DFT results

Task: estimate the SCAN result for CGe8Si3 (P3m1, no. 156).
Answer: density of states within about 0.4 eV of the Fermi level 0.086 states/eV per atom